Calculated properties

| crystal | symmetry | case | theory | remark | result |
|---|---|---|---|---|---|
| indium gallium zinc oxide (ZnInGaO4) | No. 160 | Sn replacing In, ordered model, q = +1, n_def = 1×10²⁰ cm⁻³, without phonon-carrier scattering | r²SCAN + T-matrix and Boltzmann transport | this method missed its lab check on dopants that give free carriers; the defect's scattering is probably a little low; the real, disordered material conducts heat much less well | mean defect-induced phonon scattering rate at 0.5 THz 0.0028 ns⁻¹; mean defect-induced phonon scattering rate at 1 THz 0.038 ns⁻¹; mean defect-induced phonon scattering rate at 1.5 THz 0.16 ns⁻¹; mean defect-induced phonon scattering rate at 2 THz 0.45 ns⁻¹; mean defect-induced phonon scattering rate at 3 THz 28 ns⁻¹; mean defect-induced phonon scattering rate at 4 THz 9.3 ns⁻¹ |
| 4H-silicon carbide | - | Zn replacing Si, 4H, Si(h) site, neutral charge state, 2 unpaired electrons, defect concentration 1×10²⁰ cm⁻³ | r²SCAN + T-matrix and Boltzmann transport | this method missed its lab check; leaves out scattering by the defect's spin or reorientation; rough, as its electronic state depends on the k-points | mean defect-induced phonon scattering rate at 2 THz 0.57 ns⁻¹; mean defect-induced phonon scattering rate at 3 THz 4.3 ns⁻¹; mean defect-induced phonon scattering rate at 4 THz 42 ns⁻¹; mean defect-induced phonon scattering rate at 6 THz 150 ns⁻¹; mean defect-induced phonon scattering rate at 8 THz 92 ns⁻¹; mean defect-induced phonon scattering rate at 12 THz 130 ns⁻¹ |
| sapphire (alumina) | - | P replacing O, q = +5, P relaxed off-site to a vacancy–interstitial-like geometry, no electron–phonon scattering, defect density 1e20 cm⁻³ | PBEsol (partly with r²SCAN force constants) + T-matrix and Boltzmann transport | the same calculation in r2SCAN missed its lab check on dopants that give free carriers; the defect's scattering is probably a little low | mean defect-induced phonon scattering rate at 2 THz 6.0 ns⁻¹; mean defect-induced phonon scattering rate at 3 THz 99 ns⁻¹; mean defect-induced phonon scattering rate at 4 THz 250 ns⁻¹; mean defect-induced phonon scattering rate at 6 THz 350 ns⁻¹; mean defect-induced phonon scattering rate at 8 THz 320 ns⁻¹; mean defect-induced phonon scattering rate at 12 THz 320 ns⁻¹ |
| zinc-blende gallium antimonide | - | C replacing Sb, defect charge -1, concentration 1e20 cm⁻³, carrier-phonon scattering not included | HSE06 (partly with r²SCAN force constants) + T-matrix and Boltzmann transport | the same calculation in r2SCAN missed its lab check on dopants that give free carriers; the defect's scattering is probably a little low | mean defect-induced phonon scattering rate at 0.5 THz 0.050 ns⁻¹; mean defect-induced phonon scattering rate at 1 THz 1.0 ns⁻¹; mean defect-induced phonon scattering rate at 1.5 THz 15 ns⁻¹; mean defect-induced phonon scattering rate at 2 THz 78 ns⁻¹; mean defect-induced phonon scattering rate at 3 THz 190 ns⁻¹ |